Computed values

RhSi (Pnma), (101) single crystal, in-plane transport perpendicular to [010], fully diffuse surface scattering (p = 0) / r2SCAN + a Boltzmann size-effect model (remark: not checked against measurements; its bulk resistivity comes from a calculation that missed its lab check) / 295 K resistivity of a 5 nm-thick film: 193 μΩ cm / 295 K resistivity of a 10 nm-thick film: 168 μΩ cm / 295 K resistivity of a 20 nm-thick film: 155 μΩ cm